Calculated properties

Compound	System	Theory	Remark	log K for binding at 25 °C
aqueous equilibrium [Bi(H2O)8]³⁺ + C6H5N3 ⇌ [Bi(C6H5N3)(H2O)8]³⁺	ligand, in any protonation state: benzotriazole	r²SCAN-D4/SMD//B3LYP-D4 with no outer waters	the same calculation in ωB97M-V/SMD missed its lab check; the method's mean absolute error on like measurements is 8.8 log units	-2.2
reaction [Mg(H2O)6]²⁺ + H3SiO4⁻ ⇌ [Mg(H3SiO4)(H2O)5]⁺ + H2O in aqueous solution	ligand, in any protonation state: silicate	ωB97M-V/C-PCM//B3LYP-D4 with no outer waters	the same calculation in ωB97M-V/SMD missed its lab check	13.8
the aqueous equilibrium [La(H2O)9]³⁺ + H2PO4⁻ ⇌ [La(H2PO4)(H2O)8]²⁺ + H2O	ligand, in any protonation state: phosphate	r²SCAN-D4/SMD//B3LYP-D4 with no outer waters	the same calculation in ωB97M-V/SMD missed its lab check; the method's mean absolute error on like measurements is 8.8 log units	4.5
aqueous equilibrium [Al(H2O)6]³⁺ + C6H5O7³⁻ ⇌ [Al(C6H5O7)(H2O)3] + 3 H2O	ligand, in any protonation state: citrate	r²SCAN-D4/SMD//B3LYP-D4 with no outer waters	the same calculation in ωB97M-V/SMD missed its lab check; the method's mean absolute error on like measurements is 8.8 log units	35.1